First-principles data

* Pd2In (Pnma): DFT (PBEsol) shear modulus 42 GPa, Young's modulus 115 GPa
* orthorhombic GdMnO$_{3}$ (Pnma): r2SCAN meta-GGA shear modulus 73 GPa, Young's modulus 191 GPa